{"compound": "K3Rb2AtO6", "space_group": "C2/m", "method": "r2SCAN meta-GGA", "distance to the next valence band [eV]": 0.00}
{"compound": "ZrCa2O4", "space_group": "Pbam", "method": "r2SCAN meta-GGA", "mean electron effective mass [m_e]": 1.00}